β-SiC, nickel-for-silicon substitution (NiSi), 3C polytype, charge 0, spin 1, about Cs symmetry, nucleus: C with 4 Si at 1.88 to 1.89 Å, 4.76 Å from the atom with the most spin, mean of 2 alike
functional: r2SCAN on HSE06 geometries
net spin on the atom (in its Voronoi cell): 0.020 electrons

wurtzite AlN [P63mc], Sb on N's site, charge +2, spin 1, about Cs symmetry, nucleus: Al with 4 N at 1.84 to 1.95 Å and 1 Al at 2.58 Å, 4.68 Å from the atom with the most spin, mean of 2 alike
functional: DD-PBE0 on HSE06 geometries
net spin on the atom (in its Voronoi cell): 0.011 electrons

monoclinic HfO2 [P21/c], defect pair of a tantalum-for-hafnium substitution and a nitrogen-for-oxygen substitution (TaHf–NO), charge -1, spin 1/2, on the O site with 4 Hf at a mean 2.20 Å, about C1 symmetry, nucleus: Ta with 6 O at 2.05 to 2.24 Å and 1 N at 2.12 Å, part of the defect and with the most spin
functional: DD-PBE0 on HSE06 geometries
net spin on the atom (in its Voronoi cell): 0.643 electrons

cubic GaAs, defect pair of an arsenic vacancy defect and a carbon-for-arsenic substitution (VAs–CAs), charge +1, spin 1/2, about Cs symmetry, nucleus: Ga with 1 C at 1.98 Å and 2 As at 2.46 Å, 4.74 Å from the atom with the most spin
functional: DD-PBE0 on HSE06 geometries
remark: this charge is never the stable one
net spin on the atom (in its Voronoi cell): 0.036 electrons

hexagonal La2O3 [P-3m1], Y on La's site next to a vacancy of O, charge +1, spin 1/2, on the O site with 6 La at a mean 2.73 Å, about Cs symmetry, nucleus: La with 6 O at 2.30 to 2.72 Å, with the most spin, mean of 2 alike
functional: DD-PBE0 on HSE06 geometries
net spin on the atom (in its Voronoi cell): 0.126 electrons

diamond cubic Si [Fd-3m], defect pair of a substitutional platinum dopant and a substitutional gallium dopant (PtSi–GaSi), charge 0, spin 1/2, about Cs symmetry, nucleus: Si with 3 Si at 2.34 to 2.36 Å and 1 Ga at 2.39 Å, 4.01 Å from the atom with the most spin
functional: r2SCAN on HSE06 geometries
net spin on the atom (in its Voronoi cell): 0.042 electrons

orthorhombic Si2N2O [Cmc21], defect pair of a carbon-for-nitrogen substitution and a carbon-for-nitrogen substitution (CN–CN), charge -1, spin 1/2, about C1 symmetry, nucleus: Si with 1 O at 1.63 Å, 2 N at 1.73 to 1.74 Å and 1 C at 1.78 Å, 1.78 Å from the atom with the most spin
functional: DD-PBE0 on HSE06 geometries
net spin on the atom (in its Voronoi cell): 0.020 electrons

diamond-cubic Ge [Fd-3m], Mn on Ge's site, at the measured lattice, charge -2, spin 5/2, about Td symmetry, nucleus: Ge with 4 Ge at 2.44 to 2.45 Å, 8.0 Å from the atom with the most spin, mean of 12 alike
functional: HSE
net spin on the atom (in its Voronoi cell): 0.004 electrons
net p spin on the atom (in its PAW sphere): 0.002 electrons

β-Si3N4, rhodium in an interstitial position (Rh_i), charge -2, spin 1/2, about C3h symmetry, nucleus: Si with 4 N at 1.77 to 1.85 Å and 1 Rh at 2.47 Å, 2.47 Å from the atom with the most spin, mean of 3 alike
functional: DD-PBE0 on HSE06 geometries
remark: this charge is never the stable one
net spin on the atom (in its Voronoi cell): 0.062 electrons

tetragonal HfSiO4 [I41/amd], yttrium-for-hafnium substitution (YHf), charge 0, spin 1/2, about C1 symmetry, nucleus: Y with 8 O at 2.21 to 2.39 Å, part of the defect, 4.8 Å from the atom with the most spin
functional: PBEsol on HSE06 geometries
remark: the defect's images may have set the spin's place
net spin on the atom (in its Voronoi cell): 0.002 electrons

cubic GaP, platinum-for-gallium substitution (PtGa), charge -2, spin 1/2, about Cs symmetry, nucleus: Ga with 4 P at 2.32 to 2.38 Å, 3.72 Å from the atom with the most spin, mean of 3 alike
functional: PBEsol on HSE06 geometries
net spin on the atom (in its Voronoi cell): 0.026 electrons

beta-Ga2O3, defect pair of a silicon-for-gallium substitution and an iron-for-gallium substitution (SiGa–FeGa), charge +1, spin 5/2, on the Ga site with 4 O at a mean 1.84 Å and the Ga site with 6 O at a mean 2.00 Å, about Cs symmetry, nucleus: Fe with 6 O at 1.95 to 2.12 Å, part of the defect and with the most spin
functional: r2SCAN on HSE06 geometries
net spin on the atom (in its Voronoi cell): 4.204 electrons

alpha-Al2O3 [R-3c], defect pair of a zinc-for-aluminum substitution and a chlorine-for-oxygen substitution (ZnAl–ClO), charge +1, spin 1/2, about C1 symmetry, nucleus: Cl with 3 Al at 2.14 to 2.25 Å and 1 Zn at 2.41 Å, part of the defect, 2.7 Å from the atom with the most spin
functional: PBEsol on HSE06 geometries
net spin on the atom (in its Voronoi cell): 0.009 electrons

HfZrO4 [Pc], W on Hf's site next to interstitial O, polar orthorhombic phase, Hf and Zr in alternate (001) planes, charge -2, spin 1, about C1 symmetry, nucleus: Hf with 7 O at 2.04 to 2.25 Å, 3.59 Å from the atom with the most spin
functional: DD-PBE0 on HSE06 geometries
net spin on the atom (in its Voronoi cell): 0.003 electrons

monoclinic ZrO2 [P21/c], defect pair of a niobium-for-zirconium substitution and a chlorine-for-oxygen substitution (NbZr–ClO), charge 0, spin 1, on the O site with 3 Zr at a mean 2.09 Å, about C1 symmetry, nucleus: Zr with 6 O at 2.04 to 2.26 Å and 1 Cl at 2.62 Å, 3.6 Å from the atom with the most spin
functional: HSE
net spin on the atom (in its Voronoi cell): 0.006 electrons
net s spin on the atom (in its PAW sphere): 0.002 electrons
net d spin on the atom (in its PAW sphere): 0.003 electrons

quartz (SiO2) [P3221], defect pair of a zirconium-for-silicon substitution and a hafnium-for-silicon substitution (ZrSi–HfSi), charge +1, spin 1/2, about C1 symmetry, nucleus: Si with 4 O at 1.61 Å, 4.21 Å from the atom with the most spin
functional: HSE
net spin on the atom (in its Voronoi cell): 0.000 electrons